First-principles data

rhombohedral ScInTe3 (space group R3m) by r²SCAN with the gap of HSE06, with independent particles → highest principal long-wave refractive index 3.10, energy of the single oscillator that stands for its dispersion 3.4 eV
LaZrTa3O11 (space group C2) by r²SCAN with the gap of HSE06, with independent particles → highest principal long-wave refractive index 2.09, energy of the single oscillator that stands for its dispersion 8.9 eV
tetragonal TaNbO4 (space group I41) by r²SCAN with the gap of HSE06, with independent particles → highest principal long-wave refractive index 3.19, energy of the single oscillator that stands for its dispersion 3.4 eV
monoclinic KScGe2O6 (space group C2/c) by r²SCAN with the gap of HSE06, with independent particles → highest principal long-wave refractive index 1.78, energy of the single oscillator that stands for its dispersion 10.8 eV
monoclinic SrBiO3 by r²SCAN with the gap of HSE06, with independent particles → highest principal long-wave refractive index 2.43, energy of the single oscillator that stands for its dispersion 4.1 eV
trigonal CaMg2As2 (space group P-3m1) by r²SCAN with the gap of HSE06, with independent particles → highest principal long-wave refractive index 2.84, energy of the single oscillator that stands for its dispersion 4.4 eV
hollandite-type KAlTi3O8 (space group Cm) by r²SCAN with the gap of HSE06, with independent particles → highest principal long-wave refractive index 2.18, energy of the single oscillator that stands for its dispersion 7.6 eV
FeSi-type RuSi (space group P213) by r²SCAN with the gap of HSE06, with independent particles → highest principal long-wave refractive index 5.20, energy of the single oscillator that stands for its dispersion 1.6 eV
Na3MoN3 (space group Cc) by r²SCAN with the gap of HSE06, with independent particles → highest principal long-wave refractive index 2.24, energy of the single oscillator that stands for its dispersion 5.9 eV
SrCa3Hf4O12 (space group Pm) by r²SCAN with the gap of HSE06, with independent particles → highest principal long-wave refractive index 1.96, energy of the single oscillator that stands for its dispersion 10.4 eV
orthorhombic Ca2HfO4 (space group Pbam) by r²SCAN with the gap of HSE06, with independent particles → highest principal long-wave refractive index 1.92, energy of the single oscillator that stands for its dispersion 10.5 eV
BaSrLuBiO6 (space group Pc), gap: own by r²SCAN, with independent particles → highest principal long-wave refractive index 2.16, energy of the single oscillator that stands for its dispersion 6.0 eV
monoclinic NaScGe2O6 (space group C2/c) by r²SCAN with the gap of HSE06, with independent particles → highest principal long-wave refractive index 1.78, energy of the single oscillator that stands for its dispersion 10.7 eV
Zn5Te4Se (space group I-4) by r²SCAN+rVV10 with the gap of HSE06, with independent particles → highest principal long-wave refractive index 2.69, energy of the single oscillator that stands for its dispersion 5.1 eV
monoclinic La3SbO3 (space group C2/m) by r²SCAN with the gap of HSE06, with independent particles → highest principal long-wave refractive index 3.04, energy of the single oscillator that stands for its dispersion 2.8 eV
orthorhombic MgZn2S3 (space group Cmc21) by r²SCAN+rVV10 with the gap of HSE06, with independent particles → highest principal long-wave refractive index 2.19, energy of the single oscillator that stands for its dispersion 7.5 eV